Computed values

## MoS2, isolated sheet
GGA-PBE results
remark: doubtful
directionally averaged hole effective mass (harmonic mean): 3.139 m_e

## cubic SrTiO3 (Pm-3m), -1% uniaxial strain along [110]
r²SCAN+rVV10 results
lowest zone-centre optic mode frequency (negative when imaginary): -70.84 cm-1

## CsCl-type CuZr, -1% axial strain in the [110] direction
r²SCAN results
density of states within about 0.2 eV of the Fermi energy: 1.381 states/eV per atom
avg. Fermi velocity vF: 2.919 10⁵ m/s
strain-induced change in total energy: 0.259 meV atom⁻¹
tension-positive uniaxial stress: -0.574 GPa

## Mo4S5SeTe2 (P3m1), at 2 gigapascals
r²SCAN+D3(BJ) results
density of states within about 0.4 eV of the Fermi energy: 0.082 states/eV per atom